Computed values

Calculations on a (010)-oriented surface of K₂CuNbSe₄ (Fddd, #70) (6.7 Å thick) with HSE06 yield a calculated VBM–CBM gap of 2.5 eV. Calculations on Ti3RuZn2 (P4/mmm) with r²SCAN-L yield a calculated VBM–CBM gap of 0.0 eV. With PBEsol, we obtain for the (100) surface of Tl2ZnSnSe4 (I-42m) (12.0 Å film) a calculated VBM–CBM gap of 0.6 eV. Calculations on the (11-20) surface of BaPdZn2 (R3m) (8.8 Å film) with PBEsol yield a calculated VBM–CBM gap of 0.0 eV. With PBEsol, we obtain for K₂SCl₆ (Fm3̄m, #225) a calculated VBM–CBM gap of 2.0 eV. With HISS+SOC, we obtain for HgZn₄STe₄ (R3m, #160) a calculated VBM–CBM gap of 0.6 eV. With PBEsol, we obtain for Li₂B₂SeS₃ (C2, #5) a calculated VBM–CBM gap of 2.1 eV. Calculations on Sr2Ag2PBi (P3m1) with HSE06 yield a calculated VBM–CBM gap of 0.0 eV. With PBEsol, we obtain for a (010)-oriented surface of RbNa₄I₅ (C2/m, #12) (4.6 Å thick) a calculated VBM–CBM gap of 3.6 eV. Calculations on SnZnGe₂O₆ (C2/c, #15) with rev-vdW-DF2 yield a calculated VBM–CBM gap of 2.2 eV. Calculations on Cd₆SSe₅ (Cmmm, #65) with PBEsol yield a calculated VBM–CBM gap of 0.0 eV. With HSE06+D3(BJ), we obtain for a nanosheet of NiNb₂S₄Se₂ (C2/m, #12) (2-layer-thick film) a calculated VBM–CBM gap of 0.0 eV.